| Crystal | System | Method | Remark | Result |
|---|---|---|---|---|
| amorphous Al₂O₃ surface with F at an areal density of 7.2 atoms/nm² | surface Al atom (bonded to 3 O, and to F of the adsorbate; 2.8 Å below the adsorbate-free surface's top heavy atom) beside reacted XeF2 (split into Xe (with no bond to the surface) and 2 × F (on Al)), at a coverage of 0.90/nm² | HSE06 ΔSCF on r2SCAN+rVV10 geometries | its lab check passed, but had no case like this; one small patch, and a learned potential made the glass; the surface is metastable, as it has a lower form; its calibration, in a metal, may not carry over; other products may be lower | Al 2p3/2 XPS peak position on a binding-energy scale zeroed at the adsorbate-free surface's vacuum level and calibrated with one measured line 82.22 eV |
| clean (10-10) surface of AlN | surface Al atom (bonded to 3 N, and to N of the adsorbate; level with the adsorbate-free surface's top heavy atom; one of 3 alike) beside the adsorbed product of the step Hf(NMe2)4 → Hf(NMe2)3* + NMe2*, at a coverage of 1.08/nm² | PBEsol ΔSCF on r2SCAN+rVV10 geometries | its lab check passed, but had no case like this; its calibration, in a metal, may not carry over; the product may have lower forms | Al 2p3/2 XPS peak position on a binding-energy scale zeroed at the adsorbate-free surface's vacuum level and calibrated with one measured line 77.84 eV |
| clean (110) surface of NiAl | surface Al atom (bonded to 6 Ni and 2 Al, and to F of the adsorbate; 0.3 Å above the adsorbate-free surface's top heavy atom) beside reacted hexafluorobutadiene (split into 2 × F (on Al) and C4F4 (on Al and Ni)), at a coverage of 1.08/nm² | RPBE ΔSCF on r2SCAN+rVV10 geometries | its lab check passed, but had no case like this; its calibration, in a metal, may not carry over; other products may be lower | binding energy of the Al 2p3/2 photoemission line (zero at the Fermi level, calibrated using one measured line) 72.66 eV |
| bare (111)-oriented aluminum surface | surface Al atom (bonded to 6 Al, and to Cl of the adsorbate; 0.4 Å above the adsorbate-free surface's top heavy atom) beside intact adsorbed MoO2Cl2, at a coverage of 0.91/nm² | PBEsol ΔSCF on r2SCAN+rVV10 geometries | its lab check passed, but had no case like this; partly dissociated, with a bond stretched by over 18%; at best metastable, as a reacted form is lower | binding energy of the Al 2p3/2 photoemission line (zero at the Fermi level, calibrated using one measured line) 73.14 eV; ΔEB(Al 2p3/2) relative to the substrate line 0.50 eV |